{"formula": "BeMnO3", "sg": "R-3c", "xc": "r2SCAN meta-GGA", "bulk modulus [GPa]": 245}
{"formula": "Na2Zn11Al6", "sg": "R-3m", "xc": "DFT (PBEsol)", "bulk modulus [GPa]": 66}
{"formula": "IrOs2Te6", "sg": "Pnma", "xc": "r2SCAN meta-GGA", "bulk modulus [GPa]": 112}
{"formula": "Ba4Al4Si3As", "sg": "P-6m2", "xc": "r²SCAN+rVV10", "bulk modulus [GPa]": 53}
{"formula": "Ca3SnTe4", "sg": "Pm-3m", "xc": "r²SCAN+rVV10", "bulk modulus [GPa]": 44}
{"formula": "Ni5Pd3O12", "sg": "R3", "xc": "r²SCAN+U", "bulk modulus [GPa]": 202}
{"formula": "HgBS", "sg": "P-3m1", "xc": "r²SCAN+rVV10", "bulk modulus [GPa]": 49}
{"formula": "Mg2GaSbN4", "sg": "I-4", "xc": "r2SCAN meta-GGA", "bulk modulus [GPa]": 144}